Calculated properties

| compound | system | functional | remark | result |
|---|---|---|---|---|
| alpha-GaN | Li-O pair (Li_Ga–O_N), charge +1, spin 1, about C1 symmetry, nucleus: N with 3 Ga at 1.95 Å and 1 Li at 2.31 Å, with the most spin, mean of 2 alike | DD-PBE0 on HSE06 geometries | - | ¹⁴N Fermi contact hyperfine constant 11.2 MHz; dipolar hyperfine coupling T of ¹⁴N (A∥ = A_iso + 2T) 16.4 MHz; ¹⁴N NQCC 3.94 MHz; ∫(ρ↑ − ρ↓) dV over the atom's Voronoi cell 0.707 electrons |
| cubic BN | B-site Mg, charge +1, spin 1, about C3v symmetry, nucleus: N with 4 B at 1.55 to 1.57 Å, 2.37 Å from the atom with the most spin, mean of 3 alike | r2SCAN on HSE06 geometries | probably depends on the cell's size; in a test radical the isotropic part was over 25% off the all-electron value | ¹⁴N Fermi contact hyperfine constant 1.84 MHz; dipolar hyperfine coupling T of ¹⁴N (A∥ = A_iso + 2T) 1.24 MHz |
| w-AlN | Mg-H pair (Mg_Al–H_i), charge +1, spin 1/2, about Cs symmetry, nucleus: N with 4 Al at 1.88 to 1.90 Å, 2.93 Å from the atom with the most spin | r2SCAN on HSE06 geometries | in a test radical the isotropic part was over 25% off the all-electron value | ¹⁴N Fermi contact hyperfine constant 3.54 MHz; dipolar hyperfine coupling T of ¹⁴N (A∥ = A_iso + 2T) 3.51 MHz |